At the r²SCAN level, Cr3 Mg2 S8 Y1 (space group R-3m) (at 300 K) shows a wavenumber below which vibrational modes carry 50% of the heat current of 54 1/cm and a wavenumber below which vibrational modes carry 90% of the heat current of 160 1/cm. According to r²SCAN, FePS (space group Pmn21) (at 300 K) has a wavenumber below which vibrational modes carry 50% of the heat current of 163 1/cm and a wavenumber below which vibrational modes carry 90% of the heat current of 280 1/cm. At the r²SCAN level, Y2InSbO7 (space group Imma) (at 300 K) shows a wavenumber below which vibrational modes carry 50% of the heat current of 64 1/cm and a wavenumber below which vibrational modes carry 90% of the heat current of 263 1/cm. At the r2SCAN+rVV10 level, MgSb2S4 (space group C2/m) (at 300 K) shows a wavenumber below which vibrational modes carry 50% of the heat current of 42 1/cm and a wavenumber below which vibrational modes carry 90% of the heat current of 137 1/cm. According to r²SCAN, Li1 Na1 Nb2 Se4 (space group P-3m1) (at 600 K) has a wavenumber below which vibrational modes carry 50% of the heat current of 90 1/cm and a wavenumber below which vibrational modes carry 90% of the heat current of 130 1/cm. At the r2SCAN+rVV10 level, ZrGeSeS3 (space group Cmc21) (at 600 K) shows a wavenumber below which vibrational modes carry 50% of the heat current of 59 1/cm and a wavenumber below which vibrational modes carry 90% of the heat current of 137 1/cm. According to r2SCAN+U, Bi1 Cr1 O6 W1 (space group P4_2nm) (at 600 K) has a wavenumber below which vibrational modes carry 50% of the heat current of 62 1/cm and a wavenumber below which vibrational modes carry 90% of the heat current of 445 1/cm. According to r²SCAN, Cu1 Nd3 S7 Si1 (space group P6_3) (at 600 K) has a wavenumber below which vibrational modes carry 50% of the heat current of 41 1/cm and a wavenumber below which vibrational modes carry 90% of the heat current of 103 1/cm. At the r²SCAN level, HoSF (space group P4/nmm) (at 600 K) shows a wavenumber below which vibrational modes carry 50% of the heat current of 68 1/cm and a wavenumber below which vibrational modes carry 90% of the heat current of 237 1/cm. At the r²SCAN level, S1 Sc2 Si1 (space group R-3m) (at 600 K) shows a wavenumber below which vibrational modes carry 50% of the heat current of 131 1/cm and a wavenumber below which vibrational modes carry 90% of the heat current of 218 1/cm. According to r2SCAN+U, delafossite AgFeO2 (space group R-3m) (at 600 K) has a wavenumber below which vibrational modes carry 50% of the heat current of 99 1/cm and a wavenumber below which vibrational modes carry 90% of the heat current of 261 1/cm. At the r²SCAN level, Cd1 Ga1 N1 O1 (space group Pca2_1) (at 300 K) shows a wavenumber below which vibrational modes carry 50% of the heat current of 54 1/cm and a wavenumber below which vibrational modes carry 90% of the heat current of 172 1/cm.